amorphous In-Zn oxide (In:Zn = 2:1), Zn atom (bonded to 4 O at 1.98 to 2.12 Å), defect-free, quenched sample 6; HSE06 on r2SCAN geometries (remark: such values missed their lab check; a learned potential made the glass); ⁶⁷Zn NQCC (C_Q) -17.9 MHz
Rh (Fm-3m), cleavage on the (311) plane, cut between atomic planes 1.15 Å apart; r²SCAN; bonds cut per unit area of the cleavage plane 58.5 per nm²; longitudinal modulus along the plane normal 495 GPa
ZnTe (F-43m), vanadium (V, which isn't a vacancy) on Zn's site; HSE (remark: spin-orbit coupling matters here, and is left out; less sure for a partly filled d or f shell; a charge may not be stable; this method missed its lab check); acceptor level (0/-) above Ev 2.22 eV; acceptor level (0/-) below Ec 0.11 eV
short-circuited TiN(111)/Pca2_1-Hf0.5Zr0.5O2(001)/TiN(111) heterostructure with each electrode terminated by its Ti plane, 8 cation planes thick, ordered alloy, rock-salt TiN strained to fit the film, abrupt single-domain model, polarization counted from cubic fluorite, with Ti in place of all the outermost cations at its top interface, at the bottom electrode; r2SCAN+rVV10 (remark: this method missed its lab check; sensitive to spin; includes any change in the interface's bonding); λ_eff 0.045 Å